Computed values

| compound | symmetry | functional | long-wavelength limit of the optical refractive index n∞ | clamped-ion dielectric permittivity ε(∞) | refractive index n (λ = 589 nm) | long-wavelength refractive-index anisotropy | optical anisotropy Δn (589 nm) | Abbe value |
|---|---|---|---|---|---|---|---|---|
| C₁₂H₁₄N₂O₂S₂ | No. 2 | r²SCAN+rVV10 shifted to the HSE06 gap | 1.82 | 3.32 | 1.89 | 0.195 | 0.252 | 16 |